DFT results

tetragonal ordered Hf$_{0.75}$Zr$_{0.25}$O$_2$ (P-4m2), (110) in-plane biaxial strain of -1% by GW (G₀W₀@PBE) => calculated direct gap E$_g$,dir 6.035 eV
cubic TlYbBr$_3$ (Pm-3m) by DD-PBE0 (remark: 4f levels left out) => calculated direct gap E$_g$,dir 5.617 eV
SnGeBi4Se8, sheet by BLYP+D3(BJ) (remark: doubtful: the gap is so narrow that the bands may be crossed or inverted) => calculated direct gap E$_g$,dir 0.349 eV
double perovskite Sr$_2$AlTaO$_6$ (Fm-3m) by HSE => calculated direct gap E$_g$,dir 5.210 eV, total energy with respect to the P4/mmm structure (form 1) -49.51 meV atom⁻¹
tetragonal RbMgSb (P4/nmm) by GGA-PBEsol => calculated direct gap E$_g$,dir 1.124 eV
AlSnTe3 (P-31m), on the lattice of AlGeTe3 by PBEsol+D3 => calculated direct gap E$_g$,dir 0.621 eV
monoclinic Cs$_3$KAg$_2$As$_2$ (Pm), constrained to the Cs$_3$KAg$_2$P$_2$ lattice by DD-r2SCANH => calculated direct gap E$_g$,dir 2.019 eV
Au2CdSiS4 (Pmn21) by HSE => calculated direct gap E$_g$,dir 2.706 eV
perovskite RbCaH$_3$, (001) in-plane biaxial strain of +0.8% by HSE03 => calculated direct gap E$_g$,dir 4.214 eV, strain-induced change in total energy 0.335 meV atom⁻¹, average in-plane stress (σ$_{xx}$ + σ$_{yy}$)/2 (tensile > 0) 0.457 GPa
Al5GaP5As (Pmm2), +2.25% shear strain between [001] and [010] by HSE12s => calculated direct gap E$_g$,dir 2.085 eV, directionally averaged hole effective mass (harmonic mean) 0.331 m0
tetragonal BaCaAg$_2$Te$_2$F$_2$ (P4mm) by GW (G₀W₀@PBEsol) => calculated direct gap E$_g$,dir 2.179 eV
C4O2Se4 (P21/c), -0.75% biaxial strain in the (010) plane by DD-RSH-CAM => calculated direct gap E$_g$,dir 4.625 eV
triclinic ordered MgAs$_{0.5}$P$_{3.5}$ (P1) by B3LYP => calculated direct gap E$_g$,dir 1.813 eV
monoclinic IrAuS$_4$ (P2/m), (001) in-plane biaxial strain of +2.25% by ωB97X => calculated direct gap E$_g$,dir 6.112 eV
triclinic C$_8$H$_{20}$Cu$_2$I$_2$N$_4$S$_4$ (P-1) by DSH+SOC => calculated direct gap E$_g$,dir 4.951 eV
orthorhombic SiCl$_2$F$_3$I (Cmce), P = 2 GPa by LDA => calculated direct gap E$_g$,dir 2.152 eV
trigonal RbInBiH (P3m1), constrained to the RbGaBiH lattice by HSEsol => calculated direct gap E$_g$,dir 0.944 eV
rhombohedral GaAl$_6$P$_6$Sb (R3m) by HSE => calculated direct gap E$_g$,dir 0.920 eV
C6H16ClN (P31c), at 0.5 GPa by CAM-B3LYP => calculated direct gap E$_g$,dir 10.60 eV
SrIn2SnO6 (R-3), +1% biaxial strain in the (0001) plane by r²SCAN => calculated direct gap E$_g$,dir 2.864 eV
rhombohedral SnS$_2$ (R-3m), constrained to the SnSe$_2$ lattice by HSE06+D3(BJ) => calculated direct gap E$_g$,dir 2.307 eV [observed: unstrained SnS2 (CdI2 type (C6), P-3m1): smallest direct gap = 2.88 eV (direct transition, optical absorption)]
H3S2 (P1) by HSE06+D3(BJ) => calculated direct gap E$_g$,dir 5.154 eV
Ag2HfBr5I (I4mm) by rev-vdW-DF2 => calculated direct gap E$_g$,dir 1.268 eV
LuCuSSe (C2/m), on the lattice of ScCuSSe by HSE => calculated direct gap E$_g$,dir 2.070 eV